{"compound": "Ba5LaS6", "space_group": "C2/m", "system": "(10-1) facet, terminated by S over Ba5LaS4", "method": "r2SCAN+rVV10", "outward relaxation of surface S atoms relative to the slab center [angstrom]": -0.10}